Simulation summary

GaAl2As3 in P3m1 (on the lattice of GaAl2P3) was studied in PBEsol, where its mean nearest-neighbor separation equals 2.363 Å and its mean distance between the arsenic site and the 4 closest atoms equals 2.365 Å. Fe₄Ni₃Pt₂ intermetallic in Imm2, orthorhombic was studied in r2SCAN, where its magnetic moment equals 1.7 Bohr magnetons per atom. Within TPSS, In₂B₂As₃Sb in Fmm2, orthorhombic is found to have a density of states within about 0.2 eV of the Fermi energy of 0.071 states/eV per atom. SnAl2GeP4 in Amm2 (Amm2 order with 0% unlike pairs) was studied in PET-MAD-S 1.6 (machine-learned potential), where its ΔEf equals -0.2 eV atom⁻¹. tin arsenide (Sn₃As₄) in P-43m, cubic (P = 2 GPa) was studied in MACE-MPA-0+D3(BJ) (machine-learned potential), where its average volume per atom equals 27 Å³ per atom. argon in Im-3m, cubic (P = 2 GPa) was studied in HSE06+D3, where its effective mass of electrons equals 0.52 mₑ. As measured, Ar (solid, Fm-3m) at ambient pressure has an electron mass of 0.5 m_e (from Wannier series of Xe impurity, impurity exciton spectra). neptunium nickel germanide (NpNi₂Ge₂) in P4/mmm, tetragonal was studied in LDA (remark: doubtful: the result may owe much to the strain of another method's geometry), where its density of states within about 0.4 eV of the Fermi energy equals 1.875 states/eV per atom. CsKTeSe in P3m1, trigonal (under uniaxial strain of +1.2% in the [11-20] direction) was studied in PBEsol, where its total energy per atom referenced to zero strain equals 0.254 meV/atom and its uniaxial stress (tension positive) equals 0.181 GPa. NbPtCu₄ intermetallic in F-43m, cubic (under biaxial strain of +3.6% in the (001) plane) was studied in r2SCAN, where its ρ equals 11.20 g/cm^3, its mean nearest-neighbor separation equals 2.513 Å, its shortest Pt–X distance (X in the first shell) equals 2.748 Å, its maximum distance from Pt to its first-shell neighbors equals 2.969 Å and its relative change in the (001) interplanar spacing equals -2.988 %. titanium cobalt platinum silicide (Ti₃Co₂PtSi₃) in Cm, monoclinic (under uniaxial strain of +3% in the [001] direction) was studied in EV93, where its density of states within about 0.2 eV of the Fermi energy equals 0.709 states/eV per atom. MnPd₅Bi intermetallic in P4/mmm, tetragonal (120° magnetic spiral) was studied in PBEsol, where its magnetic moment equals 0.0 Bohr magnetons per atom. scandium iridium cobalt germanide (ScIrCoGe) in F-43m, cubic (P = 10 GPa) was studied in SCAN+rVV10, where its density of states within about 0.2 eV of the Fermi energy equals 0.271 states/eV per atom, its average vF equals 5.406 10⁵ m/s, its degree of spin polarisation around EF equals 82.88 % and its max. atomic spin moment ms equals 1.312 μB.